DFT results

r2SCAN+rVV10 gives the reaction O-H* + MoO2(acac)2 → O-MoO2(acac)* + Hacac (MoO2(acac)2 = bis(acetylacetonato)dioxomolybdenum) on hydroxylated monoclinic ZrO2 (-111) surface with a bridging OH density of 4.5 nm⁻² (1.33 nm² cell) a newly formed Mo-O bond length in the product of 1.79 Å.

transition-state theory on ωB97M-V//r2SCAN+rVV10 gives the reaction [CH3S]* + HfCl4 → Cl* + [CH3S]HfCl3 at a full inhibitor layer of methanethiol (bound by MeSH + OH* → CH3S* + H2O; 3.3 per nm²), less one molecule per cell, on amorphous HfO2 with 6.7 OH/nm² (1.19 nm² cell, gas at 10 Pa) (remark: not checked against measurements; from a constrained structure, not a true saddle; in the adsorbed product the ligand only bridges to the surface; one patch of a glass that a learned potential made; the true top may be higher; with estimated vibrations) a log10(k_rev/s⁻¹) at 250 °C of 6.5.

optB88-vdW//r2SCAN+rVV10 gives the reaction O-[C5H10F3Si]* + Ru(EtCp)2 → O-Ru(EtCp)* + [C5H10F3Si]EtCp (Ru(EtCp)2 = bis(ethylcyclopentadienyl)ruthenium) at a full inhibitor layer of (dimethylamino)dimethyl(3,3,3-trifluoropropyl)silane (bound by SiMe2(C2H4CF3)(NMe2) + H* → SiC5H10F3* + C2H7N; 2.1 per nm²), less one molecule per cell, on amorphous SiO2 with 4.1 OH/nm² (1.45 nm² cell) (remark: not checked against measurements; one patch of a glass that a learned potential made; the slab has a lower form) an adsorbed-product state energy with respect to the isolated reactants of 1.58 eV.

transition-state theory on optB88-vdW//r2SCAN+rVV10 predicts that the reaction [C5H7O2]* + HfCp2Me2 → Me* + [C5H7O2]Hf(C5H5)2Me* (HfCp2Me2 = bis(cyclopentadienyl)dimethylhafnium) at a full inhibitor layer of acetylacetone (enol) (bound by Hacac → C5H7O2* + ½ H2; 2.5 per nm²), less one molecule per cell, on clean (0001) surface of ruthenium (1.57 nm² cell, gas at 10 Pa) (remark: not checked against measurements; from a constrained structure, not a true saddle; the product can fall back, so it assumes a further step that takes 1 s; with estimated vibrations) has a log10 of the site-normalised net rate (s⁻¹) at 150 °C, parallel reactions not considered of 3.1, a log10 of the site-normalised net rate (s⁻¹) at 250 °C, parallel reactions not considered of 1.3 and a log10 of the site-normalised net rate (s⁻¹) at 350 °C, parallel reactions not considered of -1.1.

transition-state theory on ωB97M-V//r2SCAN+rVV10 gives the reaction MoH2(C5H5)* + H2 → MoH3* + CpH on amorphous Si3N4 with 4.3 NH2 and 4.3 NH per nm², carrying the product of N-H* + MoCp2H2 → N-MoH2(C5H5)* + CpH (1.16 nm² cell, gas at 10 Pa) (remark: not checked against measurements; a lower path may exist; includes a rearrangement of the surface; its edge-sharing tetrahedra may be unusually reactive; one patch of a glass that a learned potential made; the product can fall back, so it assumes a further step that takes 1 s; the slab has a lower form; with estimated vibrations) a log10 of the site-normalised net rate (s⁻¹) at 150 °C, parallel reactions not considered of -20.5, a log10 of the site-normalised net rate (s⁻¹) at 250 °C, parallel reactions not considered of -18.6, a log10 of the site-normalised net rate (s⁻¹) at 350 °C, parallel reactions not considered of -14.9 and a log10 of the site-normalised net rate (s⁻¹) at 450 °C, parallel reactions not considered of -12.0.

rev-vdW-DF2//r2SCAN+rVV10 predicts that the reaction Ru(tmm)(CO)3 → Ru(tmm)(CO)2* + CO (Ru(tmm)(CO)3 = tricarbonyl(trimethylenemethane)ruthenium) on H-passivated Ge(100)-2×1 with each dimer atom bonded to one H (1.28 nm² cell) (remark: r2SCAN+rVV10 missed its lab check on barriers) has a barrier height measured from the adsorbed state of 1.57 eV and a ΔE‡ relative to the separated reactants of 1.22 eV.

transition-state theory on optB88-vdW//r2SCAN+rVV10 predicts that the reaction [C5H7O2]* + Mo(C6H6)2 → [C5H7O2]Mo(C6H6)* + C6H6 at a full inhibitor layer of acetylacetone (enol) (bound by Hacac → C5H7O2* + ½ H2; 3.4 per nm²), less one molecule per cell, on bare TiN(100) slab (1.78 nm² cell, gas at 10 Pa) (remark: not checked against measurements; a structure isn't fully relaxed; its electronic state is in doubt; the top may be a constrained point on the way into the layer; with estimated vibrations) has a log10 of the site-normalised net rate (s⁻¹) at 150 °C, parallel reactions not considered of -7.0, a log10 of the site-normalised net rate (s⁻¹) at 250 °C, parallel reactions not considered of -5.7 and a log10 of the site-normalised net rate (s⁻¹) at 350 °C, parallel reactions not considered of -4.7.

rev-vdW-DF2//r2SCAN+rVV10 predicts that HfCl4 adsorbed on a full inhibitor layer of p-toluidine (bound by toluidine → C7H8N* + ½ H2; 4.0 per nm²), less one molecule per cell, on bare Cu(111) (1.48 nm² cell) (remark: not checked against measurements; it binds more strongly between the inhibitors) has an E_ads of the molecule (negative = bound) of -0.44 eV.

rev-vdW-DF2//r2SCAN+rVV10 gives the reaction O-[C6H11]* + MoO2Cl2 → O-MoOCl2(O[C6H11])* at a full inhibitor layer of 3-hexyne (bound by hexyne + H* → C6H11*; 2.7 per nm²) on a-WO3 with 4.1 OH/nm² (W native oxide model) (1.46 nm² cell) (remark: not checked against measurements; a surface atom is drawn up, over an unknown barrier; from a constrained structure, not a true saddle; its electronic state is in doubt; one patch of a glass that a learned potential made) a ΔE‡ relative to the separated reactants of 2.39 eV and a barrier height measured from the adsorbed state of 2.83 eV.

transition-state theory on r2SCAN+rVV10 gives the reaction RuO4 → RuO3* + O* (opening one of the surface's Si-Si bonds, with one of its O inserted into a bond of the surface) on Cl-passivated Si(100)-2×1 with each dimer atom bonded to one Cl (1.18 nm² cell, gas at 10 Pa) (remark: this method missed its lab check on sticking probabilities; a higher saddle may lie on the way; a lower, reacted state exists; a structure isn't fully relaxed; other bonds change too; the product isn't quite the equation's) a log10 of the site-normalised net rate (s⁻¹) at 150 °C, parallel reactions not considered of 4.3, a log10 of the site-normalised net rate (s⁻¹) at 250 °C, parallel reactions not considered of 4.3, a log10 of the site-normalised net rate (s⁻¹) at 350 °C, parallel reactions not considered of 4.2 and a log10 of the site-normalised net rate (s⁻¹) at 450 °C, parallel reactions not considered of 4.2.

transition-state theory on HSE06-D3(BJ)//r2SCAN+rVV10 predicts that the reaction MoO2Cl2 → MoO2Cl* + Cl* at a full inhibitor layer of butylphosphonic acid (bound by BuPO3H2 → PC4H10O3* + H*; 2.8 per nm²), less one molecule per cell, on wurtzite-type CoO(0001) surface with a bridging OH coverage of 5.7 nm⁻² (model of the native oxide of Co) (1.40 nm² cell, gas at 10 Pa) (remark: not checked against measurements; the inhibitors move aside, over an unknown barrier; the product can fall back, so it assumes a further step that takes 1 s; with estimated vibrations) has a log10 of the site-normalised net rate (s⁻¹) at 250 °C, parallel reactions not considered of 3.8, a log10 of the site-normalised net rate (s⁻¹) at 400 °C, parallel reactions not considered of 3.2 and a log10 of the site-normalised net rate (s⁻¹) at 550 °C, parallel reactions not considered of 1.8.

transition-state theory on r2SCAN+rVV10 predicts that WOCl4 adsorbed on a full inhibitor layer of (dimethylamino)trimethylsilane (bound by SiMe3(NMe2) → SiC5H14N* + ½ H2; 2.0 per nm²), less one molecule per cell, on clean (110) surface of tungsten (1.48 nm² cell, gas at 10 Pa) (remark: not checked against measurements; with estimated vibrations) has a log10 of the equilibrium fractional coverage by the intact molecule at 400 °C, ignoring reactions of 0.0.

transition-state theory on r2SCAN+rVV10 predicts that the reaction MoOCl4 → MoCl4* + O* on clean (111) surface of rhodium (0.99 nm² cell, gas at 10 Pa) (remark: this method missed its lab check on sticking probabilities; a lower path may exist; a lower, reacted state exists; r2SCAN+rVV10's magnetism here may be an artefact; with estimated vibrations) has a base-10 logarithm of the Arrhenius A factor for reaction from the adsorbed precursor state in s⁻¹ at 250 °C of 13.0 and a log10 of the forward rate constant from the adsorbed state (s⁻¹) at 250 °C of 4.3.

transition-state theory on rev-vdW-DF2//r2SCAN+rVV10 gives tricarbonyl(trimethylenemethane)ruthenium adsorbed on a full inhibitor layer of butylphosphonic acid (bound by BuPO3H2 + OH* → PC4H10O3* + H2O; 3.8 per nm²) on disordered RuO2 layer on Ru(0001), with 3.8 OH per nm² (a model of ruthenium's native oxide) (1.57 nm² cell) (remark: not checked against measurements; its electronic state is in doubt; one patch of a glass that a learned potential made; with estimated vibrations) a molecular desorption activation energy from the local Arrhenius slope at 250 °C of 0.47 eV, a log10 of the first-order rate constant for molecular desorption in s⁻¹ at 150 °C of 11.9 and a log10 of the first-order rate constant for molecular desorption in s⁻¹ at 250 °C of 13.0.

optB88-vdW//r2SCAN+rVV10 gives the reaction Mo(CO)6 → Mo(CO)5* + CO* at a full inhibitor layer of diethyl sulfide (bound by Et2S → C2H5S* + C2H5*; 2.6 per nm²) on bare Mo(110) (1.54 nm² cell) (remark: not checked against measurements; other bonds change too; the inhibitors move aside, over an unknown barrier) an adsorbed-product state energy with respect to the isolated reactants of -1.68 eV.

rev-vdW-DF2//r2SCAN+rVV10 predicts that the reaction Ru(cymene)(chd·H)* + H2 → Ru(chd·H)(H2)* + cymene (with the co-reactant's H-H bond parted) on AlN(0001), with NH2 on three in four of the top Al atoms and NH3 on the rest, carrying the product of N-H* + Ru(cymene)(chd) → N-Ru(cymene)(chd·H)* (1.00 nm² cell) (remark: not checked against measurements; a lower path may exist; crowded by its periodic images; the ligand could probably leave far faster unaided; the polar slab has an unscreened field; the precursor's own reaction is doubtful; the reference surface relaxed to a lower form) has a ΔE‡ relative to the separated reactants of 0.10 eV.

transition-state theory on r2SCAN+rVV10 predicts that the reaction MoO2Cl2 → MoOCl2(H)* + O* (in which the surface's Si-Ge bond parts, with what it took from the surface in brackets) at a full inhibitor layer of (dimethylamino)trimethylsilane (bound by SiMe3(NMe2) + H* → SiC3H9* + C2H7N; 3.3 per nm²), less one molecule per cell, on Si0.5Ge0.5(100):OH,H with OH on Si and H on Ge in each dimer, alternating sides along the row (1.22 nm² cell, gas at 10 Pa) (remark: not checked against measurements; a structure isn't fully relaxed; from a constrained structure, not a true saddle; one random arrangement of the alloy; with estimated vibrations) has a base-10 logarithm of the Arrhenius A factor for reaction from the adsorbed precursor state in s⁻¹ at 400 °C of 12.7 and a log10 of the forward rate constant from the adsorbed state (s⁻¹) at 400 °C of 2.6.

r2SCAN+rVV10 gives tricarbonyl(trimethylenemethane)ruthenium adsorbed on a full inhibitor layer of (dimethylamino)trimethylsilane (bound by SiMe3(NMe2) → SiMe3(NMe2)*; 0.9 per nm²) on fluorine-functionalized amorphous Al2O3 at a coverage of 7.2 F/nm² (1.11 nm² cell) (remark: one patch of a glass that a learned potential made; the slab has a lower form) a d(O_ads–Al_surf), shortest of 2.53 Å, a height of the precursor's Ru relative to the undisturbed layer's topmost non-H atom of -1.4 Å and a total Bader charge of the adsorbed molecule of -0.01 e.

r2SCAN+rVV10 gives tetrakis(dimethylamido)hafnium adsorbed on a full inhibitor layer of butanethiol (bound by BuSH → C4H9S* + H*; 3.6 per nm²), less one molecule per cell, on bare CoSi2(111), ending in a Si-Co-Si trilayer (1.10 nm² cell) (remark: not checked against measurements) an E_ads of the molecule (negative = bound) of -1.07 eV.

transition-state theory on rev-vdW-DF2//r2SCAN+rVV10 gives the reaction Hacac → C5H8O2* (in which its C bonds to the surface's N; Hacac = acetylacetone (enol)) on bare cubic TaN(100), distorted (1.54 nm² cell, gas at 10 Pa) (remark: this method missed its lab check on sticking probabilities; a structure isn't fully relaxed; its electronic state is in doubt; the ideal slab's distortion is peculiar to this cell; the product can fall back, so it assumes a further step that takes 1 s; with estimated vibrations) a log10 of the site-normalised net rate (s⁻¹) at 150 °C, parallel reactions not considered of -13.4, a log10 of the site-normalised net rate (s⁻¹) at 250 °C, parallel reactions not considered of -10.9, a log10 of the site-normalised net rate (s⁻¹) at 350 °C, parallel reactions not considered of -9.1 and a log10 of the site-normalised net rate (s⁻¹) at 450 °C, parallel reactions not considered of -7.9.

transition-state theory on optB88-vdW//r2SCAN+rVV10 gives HfCl4 adsorbed on a full inhibitor layer of trimethoxy(propyl)silane (bound by Si(nPr)(OMe)3 → SiC6H15O3* + ½ H2; 1.4 per nm²) on clean (0001) surface of cobalt (1.47 nm² cell) (remark: not checked against measurements; the inhibitors move aside, over an unknown barrier; with estimated vibrations) a molecular desorption activation energy from the local Arrhenius slope at 250 °C of 2.40 eV, a log10 of the first-order rate constant for molecular desorption in s⁻¹ at 150 °C of -12.3, a log10 of the first-order rate constant for molecular desorption in s⁻¹ at 250 °C of -6.8 and a log10 of the first-order rate constant for molecular desorption in s⁻¹ at 350 °C of -3.1.

HSE06-D3(BJ)//r2SCAN+rVV10 predicts that the reaction O-H* + HfCl4 → O-HfCl3* + HCl at a full inhibitor layer of pyridine (bound by pyridine → C5H4N* + H*; 2.0 per nm²) on Mo native oxide, modeled as a-MoO3 with 4.1 OH/nm² (1.46 nm² cell) (remark: not checked against measurements; one patch of a glass that a learned potential made) has an overall reaction energy, separated reactants to separated products of -0.89 eV.

rev-vdW-DF2//r2SCAN+rVV10 gives the reaction Ru(EtCp)2 → Ru(EtCp)* + EtCp* (Ru(EtCp)2 = bis(ethylcyclopentadienyl)ruthenium) at a full inhibitor layer of (dimethylamino)trimethylsilane (bound by SiMe3(NMe2) → SiC5H14N* + ½ H2; 1.9 per nm²), less one molecule per cell, on bare Ir(111) (1.59 nm² cell) (remark: not checked against measurements) an adsorbed-product state energy with respect to the isolated reactants of -1.50 eV.